DFT results

According to r2SCAN+rVV10, a free-standing (010) slab of polar orthorhombic (Pca21) HfO2 with 6 cation layers (polar c axis, +3% in-plane biaxial strain, unpassivated) (remark: not checked against measurements; it may have no barrier to the lower form; only metastable) has an average bond length in cation layer 1 from the surface (averaged over both surfaces) of 2.075 Å, an average bond length in cation layer 2 from the surface (averaged over both surfaces) of 2.151 Å and an average bond length in cation layer 3 from the surface (averaged over both surfaces) of 2.154 Å.
According to r2SCAN+rVV10, an unsupported 8-cation-layer ZrO2 (100) slab cleaved from the tetragonal P42/nmc phase (planes indexed using lattice constants 3.6, 3.6, 5.2 Å, surface oxygen replaced by NH, 3 on each face of the 37 Å² cell) (remark: not checked against measurements; it may have no barrier to the lower form; sensitive to the arrangement of H; only metastable) has a mean cation–anion bond length in cation layer 1 (numbered from the higher-vacuum-level side) of 2.156 Å, a mean cation–anion bond length in cation layer 2 (numbered from the higher-vacuum-level side) of 2.160 Å, a mean cation–anion bond length in cation layer 3 (numbered from the higher-vacuum-level side) of 2.188 Å, a mean cation–anion bond length in cation layer 4 (numbered from the higher-vacuum-level side) of 2.175 Å, a mean cation–anion bond length in cation layer 5 (numbered from the higher-vacuum-level side) of 2.167 Å and a mean cation–anion bond length in cation layer 6 (numbered from the higher-vacuum-level side) of 2.195 Å.
According to r2SCAN+rVV10, a free-standing (111) film of 3 cation layers cut from polar orthorhombic (Pca21) Hf0.5Zr0.5O2 (polar axis c, Hf and Zr in alternate planes, with 4 H2O taken up on each face per 45 Å² cell) (remark: not checked against measurements) has a mean cation–anion bond length in cation layer 1 (numbered from the positively polarized face) of 2.126 Å, a mean cation–anion bond length in cation layer 2 (numbered from the positively polarized face) of 2.130 Å and a mean cation–anion bond length in cation layer 3 (numbered from the positively polarized face) of 2.136 Å.